Computed values

[PET-MAD-S 1.6 (machine-learned potential)] Cs2ClBr (space group P4/mmm): ΔHf = -2.20 eV atom⁻¹
[GGA-PBE] TaMoC2 (space group C2/m): ΔHf = -0.28 eV atom⁻¹
[GGA-PBE] MgHgSe2 (space group R3m): ΔHf = -0.74 eV atom⁻¹
[GGA-PBE] ZnSiSb2 (space group I-42d): ΔHf = 0.03 eV atom⁻¹
[PET-OMAD-S (machine-learned potential)] Sn2SSe (space group P4/mmm): ΔHf = -0.44 eV atom⁻¹
[PET-OMat-S (machine-learned potential)] Au2AgGe (space group P-6m2): ΔHf = 0.07 eV atom⁻¹
[r²SCAN] LaFePS (space group P4/nmm) (remark: doubtful: it includes the strain energy of another functional's geometry): ΔHf = -1.08 eV atom⁻¹
[PET-OMAD-S (machine-learned potential)] HfTi7Si8 (space group Pmmm): ΔHf = -0.60 eV atom⁻¹
[PET-MAD-S 1.6 (machine-learned potential)] AlBGaN3 (space group P3m1, #156): ΔHf = -0.90 eV atom⁻¹
[GGA-PBE] HfO8SnTi2 (space group P2, #3): ΔHf = -2.74 eV atom⁻¹
[LAK] CaHMgN (space group C2, #5) (remark: doubtful: it includes the strain energy of another functional's geometry): ΔHf = -0.77 eV atom⁻¹
[LAK] ordered Zr0.75Ti0.25C (space group Pm-3m, #221) (remark: doubtful: it includes the strain energy of another functional's geometry): ΔHf = -0.89 eV atom⁻¹